DFT results

Bi2YS4Cl (C2/m), at 1 GPa
functional: GGA-PBEsol
computed electronic band gap: 1.51 eV